DFT results

Ag6 Au5 Ga1 (space group Immm)
functional: MACE-MPA-0 (machine-learned potential)
isotropic shear modulus μ (Hill approximation): 21.43 GPa
E_VRH: 59.77 GPa
Voigt-Reuss-Hill Poisson ratio ν_VRH: 0.395
isotropic aggregate VP: 3.057 km s⁻¹
transverse sound velocity vt of the polycrystalline aggregate: 1.276 km s⁻¹
Debye temperature from elastic constants: 164.3 K

K2 Li2 O4 Pb1 (space group C2/m), neutral native K interstitial, 27-atom simulation cell, with respect to the elemental phases
functional: PBEsol
ΔEf: 1.62 eV

Ca5 P8 (space group C2/m)
functional: r²SCAN
calculated largest gap near EF: 1.411 eV
calculated energy separation between the highest filled and lowest empty states: 1.411 eV

Cs2 O3 Zr1 (space group Cmcm), neutral H in an interstitial position, 36-atom simulation cell
functional: AM05
calculated largest gap near EF: 3.775 eV
calculated energy separation between the highest filled and lowest empty states: 0.000 eV

La1 O4 Sb1 (space group I4_1/a)
functional: optB88-vdW
remark: doubtful
harmonic mean of the directional hole effective masses: 3.495 m₀

theta-TaN, Pd dopant on a Ta site, Pd doping level: 5.56%
functional: rev-vdW-DF2
D(E) averaged from about 0.4 eV below to about 0.4 eV above EF: 0.147 states/eV per atom

Te4BiAs3Cl4 (space group Cm)
functional: r²SCAN+D3(BJ)
formation enthalpy: -0.47 eV/atom

Zr6BSb2 (space group P-62m)
functional: r²SCAN
D(E) averaged from about 0.4 eV below to about 0.4 eV above EF: 0.411 states/eV per atom

ThCr2Si2-type SrCo2Si2 (space group I4/mmm), (100) surface, 7.8 Å film
functional: mBEEF
D(E) averaged from about 0.2 eV below to about 0.2 eV above EF: 0.466 states/eV per atom

Pt5 Rh1 V2 (space group Pbam), Ni dopant on a Pt site (site 1 of 3), 1-in-20 replacement
functional: r²SCAN
remark: doubtful
D(E) averaged from about 0.4 eV below to about 0.4 eV above EF: 0.904 states/eV per atom
spin polarization around the Fermi energy: 59.61 %
cell spin magnetic moment: 7.062 μB
largest local magnetic moment (spin contribution): 1.664 μB

Au1 I1 (space group C2/m), two-dimensional crystal, 2-layer
functional: MS0
electron affinity (EA): 3.35 eV

WIr2Al8 (space group Immm), (001) surface, 5.5 Å film
functional: HSE06
E_vac − EF: 4.50 eV

Mo1 O4 Zn1 (space group C2/m), neutral Kr in an interstitial position, 24-atom simulation cell, with respect to the elemental phases
functional: r²SCAN+SOC
ΔEf: 2.60 eV

Mo1 N1 Ti1 (space group P4/nmm)
functional: MACE-MPA-0 (machine-learned potential)
compression modulus: 227 GPa

VRuNiGa (space group I-4m2), (100) surface, 5.7 Å film
functional: r²SCAN
calculated VBM–CBM gap: 0.00 eV

Ag6 Sr1 Zn6 (space group C2/m), neutral Ag monovacancy (site 1 of 3), 26-atom simulation cell
functional: r²SCAN
D(E) averaged from about 0.4 eV below to about 0.4 eV above EF: 0.337 states/eV per atom

Al1 Ga5 N4 P2 (space group P3), neutral N monovacancy (next to 1 Al and 3 Ga), 36-atom simulation cell, with respect to the elemental phases
functional: LDA
remark: doubtful: it includes the strain energy of another functional's geometry
ΔEf: 3.47 eV

Co8 Ni4 Pd1 Pt1 (space group Pm)
functional: EAM (force field)
compression modulus: 179 GPa

(1 1 0) Mg1 S2 Zn1 surface (space group I-42d), slab thickness = 9.8 Å
functional: TM
VBM depth below vacuum: 6.23 eV

ZnIn2SnSb4 (space group I-42m), (100) surface, 9.6 Å film
functional: HSE06
electron affinity (EA): 4.36 eV

(1 0 0) Ca2 Hf1 O4 surface (space group Pbam), slab thickness = 8.5 Å
functional: GW (G0W0@r²SCAN)
calculated lowest direct band-gap energy E_dir: 4.016 eV

As1 In3 Sb2 (space group C2/m), Te dopant on a Sb site (next to 5 In and 1 Sb), 1-in-8 replacement
functional: HSE06
D(E) averaged from about 0.4 eV below to about 0.4 eV above EF: 0.293 states/eV per atom

Nb2 O6 Sr1 (space group C2/m)
functional: r²SCAN
formation enthalpy: -3.16 eV/atom

Ge1 O4 Ti1, (100)-oriented slab, roughly 9 angstroms thick, using the ordered phase's crystallographic axes, outermost titanium atoms replaced by hafnium
functional: HSE12s+SOC
electron affinity (EA): 3.25 eV

Se2 Te1 (space group C2), Al dopant on a Te site, 1-in-8 replacement
functional: rVV10
ΔE_sub: -1.09 eV

lithium niobate-type ZnGeO3, Se dopant on a Ge site, 1-in-8 replacement
functional: PBEsol+D3(BJ)
remark: doubtful: it includes the strain energy of another functional's geometry
ΔE_sub: 4.28 eV

Nb2 Ta1, (001)-oriented slab, t ≈ 10 Å, outermost Nb atoms replaced with Hf
functional: PBEsol
remark: doubtful
D(E) averaged from about 0.2 eV below to about 0.2 eV above EF: 1.225 states/eV per atom

YPd2Si (space group Pnma)
functional: MACE-MPA-0 (machine-learned potential)
formation enthalpy: -0.99 eV/atom

(1 1 0) O1 Ru1 Zr3 surface (space group Cmcm), slab thickness = 6.3 Å
functional: r²SCAN
E_vac − EF: 3.07 eV

Al2 Mg1 Se4 (space group R-3m), two-dimensional crystal, 2-layer
functional: LDA
VBM depth below vacuum: 5.06 eV

Cd4 Se3 Te1 (space group Cm)
functional: PET-OMAD-S+D3(BJ) (machine-learned potential)
formation enthalpy: -0.42 eV/atom

Sc6Sb5Te (space group C2/m), (010) surface, 6.2 Å film
functional: HSE06
D(E) averaged from about 0.2 eV below to about 0.2 eV above EF: 0.403 states/eV per atom